Calculated properties

Zn2Al3Sb3Se2 (space group Imm2) was studied in r2SCAN+rVV10, where its magnetic moment per atom equals 0.00 μ_B/atom.

zirconium monochloride (ZrCl) (space group R3̄m, rhombohedral) was studied in vdW-DF3-opt2, where its calculated bandgap energy equals 0.00 eV.